Computed values

compound	symmetry	system	functional	remark	result
YInGaAlN4	Pm	-	HSE06	-	highest Γ-point phonon frequency of the simulation cell 727.8 cm^-1; formation energy referenced to the Pmm2 phases of YGa2AlN4 and YIn2AlN4 1.615 meV atom⁻¹
orthorhombic Sr5BaSi2O10	Fmm2	-	r²SCAN+D3(BJ)	-	highest Γ-point phonon frequency of the simulation cell 945.4 cm^-1; formation energy referenced to the I4/mcm phases of Ba3SiO5 and Sr3SiO5 24.55 meV atom⁻¹
trigonal GeSe2 (germanium diselenide)	P-3m1	-	HSE06	doubtful: it relaxed to a cell whose proportions differ from the given one's by over 8%	highest Γ-point phonon frequency of the simulation cell 311.8 cm^-1
rhombohedral HfCl2 (hafnium dichloride)	R3m	-	PET-OMat-S+D3(BJ) (machine-learned potential)	-	highest Γ-point phonon frequency of the simulation cell 297.4 cm^-1
orthorhombic InSe (indium monoselenide)	Pnnm	-	PBEsol	doubtful: it relaxed to a cell whose proportions differ from the given one's by over 8%	highest Γ-point phonon frequency of the simulation cell 224.1 cm^-1
orthorhombic AuAgY2Te	Amm2	-	MACE-MPA-0 (machine-learned potential)	-	highest Γ-point phonon frequency of the simulation cell 188.9 cm^-1; formation energy referenced to the P-6m2 phases of Y2Ag2Te and Y2Au2Te -14.09 meV atom⁻¹
orthorhombic CaGa2Se4 (calcium selenogallate)	Cccm	-	r²SCAN	-	highest Γ-point phonon frequency of the simulation cell 294.6 cm^-1
monoclinic Sn4Ca4Sr3Ba	Pm	-	HSE06	-	highest Γ-point phonon frequency of the simulation cell 184.3 cm^-1; formation energy referenced to the Pnma phases of BaCaSn and SrCaSn 2.465 meV atom⁻¹
Nb2VMn3Al6	Imm2	-	r²SCAN	-	highest Γ-point phonon frequency of the simulation cell 426.4 cm^-1; formation energy referenced to the F-43m phases of VMnAl2 and NbMnAl2 1.891 meV atom⁻¹
tetragonal Al2Co3Zr	P4/mmm	-	PET-OMat-S (machine-learned potential)	-	highest Γ-point phonon frequency of the simulation cell 357.8 cm^-1
monoclinic GaBr2 (gallium(II) bromide)	C2/m	-	vdW-DF-cx	-	highest Γ-point phonon frequency of the simulation cell 304.5 cm^-1
tetragonal Au2CuSbSe4	I-4	-	HSE06	-	highest Γ-point phonon frequency of the simulation cell 225.7 cm^-1
trigonal PbKCsF6	P3m1	-	r²SCAN	-	highest Γ-point phonon frequency of the simulation cell 506.7 cm^-1
LiFeBr4	Cmmm	-	HSE06	-	highest Γ-point phonon frequency of the simulation cell 346.5 cm^-1
defect stannite zinc thiogallate	-	-	PBEsol	-	highest Γ-point phonon frequency of the simulation cell 361.6 cm^-1
B3 magnesium telluride	-	-	LDA	-	highest Γ-point phonon frequency of the simulation cell 286.6 cm^-1
Mg3N2	R-3c	-	r²SCAN+D4	-	highest Γ-point phonon frequency of the simulation cell 572.1 cm^-1
monoclinic Zn2CaSr2P4	C2/m	-	r²SCAN	-	highest Γ-point phonon frequency of the simulation cell 405.5 cm^-1; formation energy referenced to the C2/m phases of Sr3Zn2P4 and Ca3Zn2P4 -10.86 meV atom⁻¹
AlInGa2O6	Cm	-	r²SCAN+D3(BJ)	-	highest Γ-point phonon frequency of the simulation cell 759.2 cm^-1; formation energy referenced to the Cmc21 phases of InGaO3 and AlGaO3 30.38 meV atom⁻¹
tetragonal Ag2MgSiSe4	I-42m	-	r²SCAN	-	highest Γ-point phonon frequency of the simulation cell 411.3 cm^-1
orthorhombic YSeCl	Pmmn	-	MACE-MPA-0+D3(BJ) (machine-learned potential)	-	highest Γ-point phonon frequency of the simulation cell 257.0 cm^-1
AlN	P42/mnm	-	MACE-MPA-0 (machine-learned potential)	-	highest Γ-point phonon frequency of the simulation cell 825.5 cm^-1
tetragonal NbCaNO2	I4cm	-	HSE06	-	highest Γ-point phonon frequency of the simulation cell 964.5 cm^-1
tetragonal Zn3MgTe4	P-42m	fixed MnZn3Te4 cell	r²SCAN	-	highest Γ-point phonon frequency of the simulation cell 285.4 cm^-1